DFT results

## Rb₃GdHf₂O₄N₂ (C2/m)
DFT (r2SCAN) results
remark: the magnetic order is undecided
max. atomic moment: 6.86 μB
spontaneous magnetization: 0.42 T
FM stabilisation energy against the most favourable competing order: 0.0 meV per magnetic atom

## MgAl₂O₄ (I4₁/amd)
DFT (r2SCAN) results
density ρ: 3.64 g/cm3
E_hull (compound itself excluded from the hull): 88 meV per atom
cohesive energy of the solid: 6.06 eV/atom
lab value: MgAl2O4 (Fd-3m): density 3.6 g/cm³, cohesive energy 6.101 eV per atom

## NaTaW₃O₁₂ (C2/c)
hybrid DFT (HSE06) results
computed direct gap Eg^dir: 4.66 eV
density ρ: 5.73 g/cm3
E_hull (compound itself excluded from the hull): 15 meV per atom

## CuVO₂ (C2/m)
r²SCAN+U results
mean atomic volume: 11.2 Å3/atom

## La2Zr5O13 (P1)
a learned potential, on a structure that the potential relaxed and DFT didn't results
equilibrium volume V0 from ML force field relaxation only (no DFT relaxation): 12.54 Å3/atom
energy of formation ΔEf from a machine-learned interatomic potential at the geometry optimized with that potential rather than DFT: -3.799 eV/atom
MLP-predicted formation energy with respect to competing phases for a structure relaxed by the MLP only, without DFT: 46 meV per atom

## Sr2Mn2O5 (Pbam)
DFT (r2SCAN) results
net magnetization: 0.00 μB/atom

## GdAs₃₁Te₁₆Se₃₂ (Cm)
r²SCAN+rVV10 results
computed Eg: 0.76 eV

## K₂SnO₂ (P2₁2₁2₁)
DFT (r2SCAN) results
density ρ: 3.50 g/cm3
E_hull (compound itself excluded from the hull): -12 meV per atom
cohesive energy of the solid: 3.69 eV/atom

## NaAs (100) (P2₁/c)
r²SCAN+rVV10 results
surface energy per unit area: 0.32 J/m²

## Li₂₃Zr₁₂N₂₃ (P31m), neutral V(N) center
DFT (r2SCAN) results
change in total cell magnetization due to one vacancy: 1 μB

## Pb₁₅RhS₃₂ (11̄1) (P1)
DFT (r2SCAN) results
surface energy per unit area: 0.31 J/m²

## Pd₃Se₂ (R32)
r²SCAN+rVV10 results
G: 33 GPa
Young's modulus (Y): 91 GPa

## InAlSe3 (Cc), (001) surface
DFT (r2SCAN) results
remark: perhaps lowered by a distortion
surface energy per unit area: 0.39 J/m²

## MnSb₂SiO₆ (P1̄)
r²SCAN+U results
G: 13 GPa
Young's modulus (Y): 35 GPa

## Y₂MgO₂Se₂ (112̄0) (R3̄m)
PET-MAD, on structures that it relaxed and DFT didn't results
remark: on (11−20), next to Mg, O and Y
E_ads(dissociated H₂, adjacent fragments, MLIP//MLIP): -0.09 eV

## Ga₈O₁₁F₂ (001) (C2/m)
r²SCAN+rVV10 results
depth of the valence band maximum below the vacuum level in semilocal DFT: 10.25 eV
electron affinity at the semilocal level: 7.14 eV

## HP3-SiS₂
r²SCAN+rVV10, without spin-orbit coupling, at 300 K results
electron effective mass for density of states calculations: 0.49 m0
hole density-of-states effective mass: 3.09 m0

## Sc₃Ti₄WN₈ (R3̄m)
DFT (r2SCAN) results
formation energy: -1.80 eV/atom

## CaPt₂Al (Cmcm)
DFT (r2SCAN) results
mean atomic volume: 18.3 Å3/atom

## Tl₂TeO₃ (P3̄)
DFT (r2SCAN) results
formation energy: -0.95 eV/atom

## α-OsP4 (P21/c)
DFT (r2SCAN) results
formation energy: -0.45 eV/atom

## KGa₉Sn₂O₁₆ (R3̄m)
DFT (r2SCAN) results
mean atomic volume: 12.4 Å3/atom

## Ti₁₆Ni₃₁Pt₁₆ (Pm), no spin
DFT (r2SCAN) results
formation energy: -0.65 eV/atom

## W₂Te₃Se (P3m1)
r²SCAN+rVV10 results
net magnetization: 0.00 μB/atom